With MS0, we obtain for TiNb [Fd-3m, no. 227] a mean density of states in a window of roughly ±0.2 eV centred on EF of 1.910 states/eV per atom and a Fermi-surface average of vF of 3.324 10⁵ m/s.
With MACE-MPA-0 (machine-learned potential), we obtain for La2AsBi [R-3m, no. 166] a Hill shear modulus of 32.12 GPa, a VRH-averaged elastic modulus E of 79.73 GPa, an elastic stiffness coefficient c11 of 89.27 GPa, an elastic stiffness coefficient c12 of 26.22 GPa, an elastic stiffness coefficient c13 of 36.96 GPa and an elastic stiffness coefficient c33 of 83.19 GPa.
Calculations on ordered Al0.25In0.75P0.25As0.25Sb0.5 [Cm, no. 8] with GGA-PBEsol yield a heat of formation of -0.12 eV per atom.
Calculations on In3Al3NP5 [P3m1] (at 1.5 GPa) with GGA-PBEsol yield an atomic volume of 20.8 Å^3/atom.
Calculations on Rb2HgGeSe4 [I-42m] with PET-OMat-S (machine-learned potential) (remark: without LO-TO splitting) yield a highest-frequency Γ mode without LO–TO splitting of 254 cm^-1.
With HSE06 hybrid DFT, we obtain for BaAg2InSn [I-4m2] an atomic volume of 27.5 Å^3/atom.
Calculations on Mg2Pd2Al [Immm, no. 71] (+1.5% uniaxial strain along [001]) with HSE06 hybrid DFT yield a minimum optical phonon frequency ω_min at the Γ point (imaginary modes negative) of 78.36 cm^-1.
Calculations on MgCdSnS3 [Cm, no. 8] with HSE06 hybrid DFT yield a computed E_gap of 1.24 eV.
With r2SCAN meta-GGA, we obtain for Ag5Pt [Cmmm, no. 65] (on the lattice of Rh5Pt) a mean nearest-neighbour (NN) spacing of 2.702 Å and a mean Ag-site bond distance (CN = 12) of 2.703 Å.
Calculations on cubic titanium disulfide [Fd-3m, no. 227] with r2SCANh yield a computed E_gap of 0.28 eV. Experiment gives TiS2 (C6 (CdI2 type), P-3m1) an optical gap of 0.7 eV (298 K, near-stoichiometric, slightly Ti-rich).
Calculations on SiCl4 [I-42m] (on the lattice of SiBr4) with rVV10 yield a computed direct gap Eg,dir of 5.411 eV.
With HSE06 hybrid DFT, we obtain for FrCs3Cl4 [Cmmm, no. 65] a heat of formation of -2.07 eV per atom.